Simulation summary

A (001) film of Ti2Rh3 (about 8 Å thick) was studied in r2SCAN+SOC, where its D(E) averaged from about 0.2 eV below to about 0.2 eV above E_F equals 0.973 states/eV per atom. Within GGA-PBEsol, ZrNiSi (space group Imm2) is found to have a softest optical mode frequency at q = 0 (negative if unstable) of 106.6 1/cm. Within r²SCAN, the (110) surface plane of strontium pyrovanadate (Sr2V2O7) (space group C2/m) (5.9 Å film) is found to have an electron affinity χ of 2.61 eV. A (010) film of MnCr2TaO8 (about 10 Å thick (on the ordered crystal's own axes)) was studied in HSE (remark: not the ground state), where its vacuum work function equals 7.10 eV. Within TM, the point defect Ta_Bi in rhombohedral BiAlO3 (1 in 8) (remark: doubtful: the run may have ended in a false, metastable or unconverged electronic or spin state) is found to have a total magnetic moment per cell of 0.148 μB and a max. atomic spin moment m_s of 0.154 μB. Within TASK, a (110) film of magnesium acetylide (MgC2) (about 14 Å thick, with Si for the outermost C) is found to have an electron affinity χ of 3.72 eV. Within LDA, the (101) surface of BaFe2Si2 (space group I4/mmm) (3.8 Å film) (remark: doubtful) is found to have a near-E_F spin polarization of -47.88 %. Within r²SCAN, ThCd2(11-20) surface (space group P6/mmm) (5.0 Å film) is found to have a γ_surf of 0.98 J m⁻². The point defect Vac_Co⁰ in BaFeCoP2 (space group I-4m2) (25-atom cell) was studied in GGA-PBEsol, where its D(E) averaged from about 0.4 eV below to about 0.4 eV above E_F equals 0.548 states/eV per atom. Within r2SCAN+SOC, a neutral C vacancy in Nb8CN3 (space group P-3m1) (48-atom cell, from the pure elements) is found to have an energy of formation of 3.13 eV. MnBe5Te6 (space group Cm) was studied in HSE, where its calculated band gap equals 2.10 eV. L12 Ag3In(111) surface (7.2 Å film) was studied in BEEF-vdW, where its γ_surf equals 0.62 J m⁻². Within HSE, MnNi2(001) surface (space group I4_1/amd) (5.4 Å film) (remark: doubtful) is found to have a near-E_F spin polarization of -11.32 %. Within GGA-PBEsol, the point defect Ru_W⁰ in W2Ru5Ir (space group I4/mmm) (32-atom cell) is found to have a D(E) averaged from about 0.4 eV below to about 0.4 eV above E_F of 0.843 states/eV per atom. Within N12, the (010) surface of Sc3RhCo2Ge3 (space group Amm2) (22.1 Å film) is found to have a D(E) averaged from about 0.2 eV below to about 0.2 eV above E_F of 0.698 states/eV per atom. Within PBEsol+DMFT, Pb substituting for Ti (3-fold site) in TiO (space group P-62m) (1 in 18) is found to have a largest long-lived d-shell local moment in the paramagnetic state of 0.083 μB and a largest instantaneous d-shell moment m_inst of 1.501 μB. A neutral Mg vacancy in hcp Mg (space group P63/mmc) (36-atom cell) was studied in r²SCAN, where its mean outward displacement of first-shell atoms from the defect site equals -0.018 Å and its maximum host-atom displacement Δr_max equals 0.022 Å. In4TeSe2S (space group P2/m) was studied in r2SCANh, where its calculated band gap equals 1.39 eV. Within GGA-PBEsol, the point defect Fe_Pd in CoPdZn6 (space group P4/mmm) (1 in 4) is found to have a D(E) averaged from about 0.4 eV below to about 0.4 eV above E_F of 0.515 states/eV per atom, a near-E_F spin polarization of -10.65 %, a total magnetic moment per cell of 2.862 μB and a max. atomic spin moment m_s of 2.103 μB. Within GGA-PBEsol, Pt4NiAg(110) surface (space group P4/mmm) (5.8 Å film) is found to have a D(E) averaged from about 0.2 eV below to about 0.2 eV above E_F of 1.550 states/eV per atom, a near-E_F spin polarization of -21.56 % and a max. atomic spin moment m_s of 0.684 μB. half-Heusler VRuSb(110) surface (6.3 Å film) was studied in HISS, where its calculated direct band gap equals 0.817 eV. Within LDA, the point defect Vac_As⁰ (site 2 of 4) in Ga2Al5BAs8 (space group Fmm2) (32-atom cell, from the pure elements) (remark: doubtful: it includes the strain energy of another functional's geometry) is found to have an energy of formation of 4.01 eV. CrAl3(0001) surface (space group P6_3/mmc) (6.8 Å film) was studied in GGA-PBEsol, where its calculated band gap equals 0.00 eV. Within r2SCAN+D4, the point defect Vac_H⁰ in CsNa2H2F (space group Immm) (30-atom cell) is found to have a total magnetic moment per cell of 1 μB and a max. atomic spin moment m_s of 0.020 μB.